Simulation summary

* surface reaction Al(N(CH3)2)(Cp)(ads) → Al(Cp)(ads) + N(CH3)2(ads) on Al3Sc(111) with Al/Sc termination: harmonic transition-state theory on RPBE//rev-vdW-DF2 log10 of the rate constant of the forward reaction in s⁻¹ at 200 °C 7.5, log10 of the rate constant of the forward reaction in s⁻¹ at 300 °C 8.6, log10 of the rate constant of the forward reaction in s⁻¹ at 400 °C 9.3, log10 of the reverse reaction rate per site in s⁻¹ at unit coverages and 300 °C 6.8
* Si(111)–Si3N4 interface, Si atom (bonded to 4 N at 1.65 to 1.88 Å; 1.6 Å from the defect's centre; 1.5 Å into the amorphous Si3N4 from the interface) at an N dangling bond (backed by two Si) (charge -1; 0.8 Å into the amorphous Si3N4 from the interface) in a stack: PBEsol ΔSCF on HSE06 geometries (remark: atoms' shifts narrowly missed their lab check; one small model of the interface; the frozen core made Si's shifts 12% too large in test molecules) Si 2p chemical shift relative to the same atom in the absence of the defect -1.04 eV, Si 2p ΔBE, initial-state part (with defect minus without, same atom) -0.96 eV, core-hole screening contribution to the Si 2p shift with respect to the same atom in the absence of the defect -0.08 eV
* polar o-ZrO2 with 6.25% of the cations replaced by Lu and 1.56% of the O sites left vacant as compensation, zero stress, one Zr30Lu2O63 SQS supercell, coherent switching path through the t-phase: DFT (r2SCAN) (remark: the same calculation in r2SCAN+rVV10 missed its lab check; real films switch at far lower fields) ideal coercive field from the steepest point of the switching energy profile, forward 7.9 MV/cm, intrinsic coercive field for backward switching, from the steepest slope of the energy path 6.9 MV/cm
* gaseous GeHBr, name: bromogermylene: ωB97X-D3(BJ) distance between Ge and H 1.589 Å, distance between Ge and Br 2.325 Å, θ(Br–Ge–H) 94 degrees